DFT results

compound  symmetry  case  functional  remark  result
Ni3SbI3  Pm, monoclinic  on the lattice of Zn3SbI3  HSE12  doubtful  largest spin moment on one atom 1.563 μB
Cr3Ge5Se2Te6  Cm  -  HSE06  -  largest spin moment on one atom 3.882 μB
C14H10Br4FeS9  P-1, triclinic  -  rVV10+SOC  -  largest spin moment on one atom 3.625 μB; largest orbital moment on one atom, in size 0.072 μB
Nb2CoLaO7Br  P4/mmm, tetragonal  +0.75% biaxial strain in the (001) plane  HSEsol  -  largest spin moment on one atom 2.692 μB
Mn2Mg2S3Te  Cm, monoclinic  spins parallel  MS1  -  largest spin moment on one atom 4.471 μB
FeGeO2  P4/nmm, tetragonal  -  HSE06  not the ground state  largest spin moment on one atom 3.672 μB
Co2V2O7  C2/c  -  PBEsol  -  largest spin moment on one atom 2.346 μB
BaOsF6  R-3m  at 2.5 GPa  PBEsol  doubtful: the result may have an error that comes from the set-up or the analysis  largest spin moment on one atom 1.141 μB
VRbS2O8  C2/m, monoclinic  -  HSE06  -  largest spin moment on one atom 1.866 μB
CrTi2Zr2N5  Cm, monoclinic  spins up-up-down  HSE06  -  largest spin moment on one atom 2.350 μB
AlMnSbS  R3m, rhombohedral  -  TASK  not the ground state  largest spin moment on one atom 4.565 μB
CaMnF6  Fm-3m  -  DD-r2SCANH  -  largest spin moment on one atom 2.955 μB
potassium hexabromoosmate (K2OsBr6)  Fm-3m, cubic  +2% uniaxial strain along [111]  HSE06  doubtful: the cells may be in different spin or electronic states, so their differences needn't come from the stated change  largest spin moment on one atom 1.620 μB
neptunium trihydride (NpH3)  P-3m1, trigonal  +3.6% biaxial strain in the (0001) plane  HSE06  doubtful: the result may have an error that comes from the set-up or the analysis  largest spin moment on one atom 2.916 μB
cubic Al3Pu  -  +1.5% biaxial strain in the (001) plane  rVV10  doubtful: the result may have an error that comes from the set-up or the analysis  largest spin moment on one atom 4.884 μB
lanthanum cobaltite (LaCoO3)  P4/mbm, tetragonal  -  r2SCAN  doubtful  largest spin moment on one atom 0.054 μB